Within PBEsol on HSE06 geometries, a boron-vacancy complex in diamond cubic elemental silicon (charge -1, spin 1, about C3v symmetry, nucleus: Si with 4 Si at 2.36 to 2.37 Å, 3.97 Å from the atom with the most spin, mean of 3 alike) is found to have a net spin within the atom's Voronoi cell of 0.027 electrons.